DFT results

## tetragonal Zn2SSe (P-4m2), +1.5% (110) biaxial strain
GLLB-SC results
directional harmonic mean hole mass ⟨1/mh*⟩⁻¹: 0.378 mₑ

## orthorhombic CdZnSSe (Pmm2)
DFT-PBE results
directional harmonic mean hole mass ⟨1/mh*⟩⁻¹: 0.244 mₑ

## GaInO3 (R3c)
AM05 results
directional harmonic mean hole mass ⟨1/mh*⟩⁻¹: 1.516 mₑ

## cubic magnesium titanium oxide Mg2TiO4 (Fd-3m), using the Mg2SiO4 cell parameters
rev-vdW-DF2 results
directional harmonic mean hole mass ⟨1/mh*⟩⁻¹: 1.841 mₑ

## YAlO3 (P3m1)
DFT (LDA) results
directional harmonic mean hole mass ⟨1/mh*⟩⁻¹: 1.318 mₑ

## Li7TaO6 (R3), +1% biaxial strain in the (0001) plane
DFT-PBEsol results
remark: doubtful: the differences between the cells may be largely numerical noise or rounding
directional harmonic mean hole mass ⟨1/mh*⟩⁻¹: 1.162 mₑ

## W4SSe7 (P3m1), +2.4% biaxial strain in the (0001) plane, other dimensions held
DFT (LDA) results
directional harmonic mean hole mass ⟨1/mh*⟩⁻¹: 0.944 mₑ

## HfTiO4 (P21212)
DFT-PBEsol results
directional harmonic mean hole mass ⟨1/mh*⟩⁻¹: 1.982 mₑ

## Mg2GeO2S2 (Cm), +2.4% biaxial strain in the (001) plane, other dimensions held
DFT-PBEsol results
directional harmonic mean hole mass ⟨1/mh*⟩⁻¹: 0.711 mₑ
energy relative to the unstrained structure: 7.627 meV per atom
direction-averaged in-plane stress σip (positive for tension): 3.343 GPa

## orthorhombic LiH2OCl (Cmcm), +1.5% (100) biaxial strain
DFT-r2SCAN results
remark: doubtful
directional harmonic mean hole mass ⟨1/mh*⟩⁻¹: 1.745 mₑ

## SnGeSSe, isolated sheet, uniaxially strained by +2% along a shortest lattice vector, transverse dimensions unchanged
GLLB-SC results
directional harmonic mean hole mass ⟨1/mh*⟩⁻¹: 0.224 mₑ

## tetragonal Ca2TiSiO6 (P4/mmm)
DFT-PBE results
remark: doubtful
directional harmonic mean hole mass ⟨1/mh*⟩⁻¹: 1.081 mₑ

## monoclinic Li6S2HI (C2), +3% (001) biaxial strain
DFT-PBEsol results
directional harmonic mean hole mass ⟨1/mh*⟩⁻¹: 1.164 mₑ
energy relative to the unstrained structure: 4.659 meV per atom
direction-averaged in-plane stress σip (positive for tension): 1.434 GPa

## cubic strontium hafnium oxide SrHfO3 (Pm-3m), pressurized to 20 GPa
DFT-PBEsol results
remark: doubtful
directional harmonic mean hole mass ⟨1/mh*⟩⁻¹: 1.130 mₑ

## monoclinic scandium gallium aluminum nitride Sc3Ga2AlN6 (Cm)
AM05 results
directional harmonic mean hole mass ⟨1/mh*⟩⁻¹: 0.810 mₑ

## KNaTiO3 (C2/c), +3% uniaxial strain along [010], other dimensions held
DFT-PBEsol results
remark: doubtful
directional harmonic mean hole mass ⟨1/mh*⟩⁻¹: 2.422 mₑ